1. Pb3ZnS4 (P4/mmm): PET-OMat-S (machine-learned potential) lowest optical phonon at the zone centre (negative if imaginary) -149.5 cm⁻¹
2. B₂NP (P-4m2), at 4 GPa: DFT (r2SCAN) lowest optical phonon at the zone centre (negative if imaginary) 428.1 cm⁻¹
3. In2AlAs3 (Cmc21): DFT (r2SCAN) lowest optical phonon at the zone centre (negative if imaginary) 49.03 cm⁻¹, mean lattice thermal conductivity at 300 K 15.37 W/(m K), mean lattice thermal conductivity at 300 K with a single isotope of each element 15.39 W/(m K)
4. Cd₂OS (P3m1): SevenNet-l3i5 (machine-learned potential) lowest optical phonon at the zone centre (negative if imaginary) 42.93 cm⁻¹